DFT results

Compound, Symmetry, measured, Method, Remark, ΔEf [eV/atom]
L12 AlCo3, -, -, PBEsol, -, -0.18
tetragonal O2 Sn1, I-42d, O2 Sn1 (P42/mnm): formation enthalpy = -577.6 kJ/mol (298 K), r2SCAN, doubtful: it includes the strain energy of another functional's geometry, -1.45